First-principles data

Y5NiPb3 (P63/mcm, No. 193) was studied in r²SCAN, where its bulk modulus equals 62 GPa.

Within r2SCAN+rVV10, BaCaGeS4 (P21/m, No. 11) is found to have a bulk modulus of 39 GPa.

Within r²SCAN, BaTi2O5 (Pnma, No. 62) is found to have a bulk modulus of 99 GPa.

Within r²SCAN, Co3Si (P63/mmc) is found to have a bulk modulus of 219 GPa.

Within r2SCAN+U, BiNiTeO6 (P-31c, No. 163) (remark: In frozen waves, with the same functional and other k-points, the mode nearest to the one at 249i cm⁻¹ lies at 207i, so that frequency is doubtful; In frozen waves, with the same functional and other k-points, the mode nearest to the one at 53 cm⁻¹ lies at 64, so that frequency is doubtful) is found to have a bulk modulus of 132 GPa.

Within r²SCAN, Sr3NbO6 (P21/c, No. 14) (remark: In frozen waves, with the same functional and other k-points, the mode nearest to the one at 229i cm⁻¹ lies at 209i, so that frequency is doubtful; In frozen waves, with the same functional and other k-points, the mode nearest to the one at 166i cm⁻¹ lies at 147i, so that frequency is doubtful; In frozen waves, with the same functional and other k-points, the mode nearest to the one at 162i cm⁻¹ lies at 147i, so that frequency is doubtful) is found to have a bulk modulus of 105 GPa.

Within r²SCAN, LaNb3O9 (P21/m, No. 11) is found to have a bulk modulus of 134 GPa.

Within r²SCAN, NH4La(SO4)2 (P21/m) is found to have a bulk modulus of 42 GPa.

mullite-type Bi2Fe2Ga2O9 was studied in r2SCAN+U, where its bulk modulus equals 94 GPa.

YCo2In (Pmma, No. 51) was studied in r²SCAN, where its bulk modulus equals 96 GPa.

Within r2SCAN+U, Y5V2O12 (P-1, No. 2) is found to have a bulk modulus of 157 GPa.